We ran rev-vdW-DF2 on a two-dimensional crystal of orthorhombic PbSnTe2 (space group Amm2, orthorhombic) (1 layer) and found that its electron effective mass m* is 0.10 m_e.

When monoclinic La4Ni3Pt3Mn2Si8 (space group C2, monoclinic) is calculated with r2SCAN, the mass density is 7.858 g/cm^3, the avg. NN distance rNN is 2.545 angstrom, the a-axis length is 20.92 angstrom, the lattice constant b is 5.880 angstrom, the cell parameter along the c axis is 5.916 angstrom and the ∠(a, c) of the conventional cell is 106.4 degrees.

When a (110)-oriented tetragonal Y3Rh2In surface (space group P4/mmm, tetragonal) (7.2 Å film) is calculated with LDA (remark: doubtful: it includes the strain energy of another functional's geometry), the specific surface energy is 1.33 J m-2.

We ran HSE06 on a (110)-oriented tetragonal ZrPbO4 surface (space group I4_1md, tetragonal) (4.9 Å film) and found that its specific surface energy is 1.04 J m-2.

When a substitutional magnesium impurity at the thallium site (Mg_Tl) in monoclinic HgTl2SnI4 (space group C2/m, monoclinic) (25% Mg) is calculated with DD-r2SCANH (remark: doubtful: the cells may differ in a second way, such as a distortion that only some of them made, so their differences needn't come from the stated change), the calculated max. energy gap near EF is 1.520 eV, the calculated energy gap between occupied and unoccupied states is 1.326 eV, the net spin magnetization integrated over the cell is 1 Bohr magnetons and the largest local magnetic moment (spin contribution) is 0.352 Bohr magnetons.

We ran BEEF-vdW on Zr3Pt2Ni (space group P21/m) and found that its calculated energy gap is 0.00 eV.

We ran PBEsol+SOC on a substitutional molybdenum impurity at the tellurium site (Mo_Te) in trigonal InSiTe3 (space group P-31m, trigonal) (1 in 18) (remark: doubtful: the moment doesn't fit the electron count, so bands are partly filled on this k-mesh) and found that its net spin magnetization integrated over the cell is 2.2 Bohr magnetons, its largest local magnetic moment (spin contribution) is 1.550 Bohr magnetons and its maximum magnitude of the site-projected orbital moment is 0.016 Bohr magnetons.

We ran HSE06 on a (100)-oriented monoclinic Cs2BaI4 surface (space group C2/m, monoclinic) (13.4 Å film) and found that its calculated energy gap is 4.70 eV.

We ran PBEsol on a (010)-oriented monoclinic potassium manganese trichloride surface (space group P2_1/m, monoclinic) (7.8 Å film) (remark: not the ground state) and found that its E_vac − E_VBM is 5.51 eV.

When a (100)-oriented tetragonal SrB2C2 surface (space group P4/mbm, tetragonal) (5.4 Å film) is calculated with r2SCAN, the avg. NN distance rNN is 1.682 angstrom, the separation of the film's two opposite outermost atomic planes is 4.333 angstrom and the min. internuclear distance is 1.417 angstrom.

When the neutral tantalum vacancy (V_Ta) (site 2 of 3) in monoclinic ZrTa5Mo6 (space group C2/m, monoclinic) (24-atom cell, from the pure elements) is calculated with PBEsol (remark: doubtful: it relaxed to a cell whose proportions differ from the given one's by over 8%), the E_form is 4.69 eV.

When a substitutional hafnium impurity at the magnesium site (Hf_Mg) in tetragonal magnesium dicarbide (space group P4_2/mnm, tetragonal) (1 in 16) is calculated with TPSSh, the calculated max. energy gap near EF is 2.365 eV and the calculated energy gap between occupied and unoccupied states is 0.666 eV.